First-principles data

## Sn2GeSiO8 (I-4), -0.8% biaxial strain in the (110) plane
GGA-PBEsol results
volume per atom: 10.0 Å³ per atom